Simulation summary

[r2SCAN+rVV10] CsGaS2-mC16: calculated band gap = 3.74 eV
[r²SCAN] CaOs2O6 (P-31m): density = 7.40 g/cm³, energy above competing phases = -19 meV/atom, cohesive energy = 5.59 eV/atom
[GGA-PBE] NbRh3 (Pm-3m): calculated band gap = 0.00 eV
[r2SCAN+rVV10] KH4Cl5 (P4/nmm): net moment = 0.00 μB/atom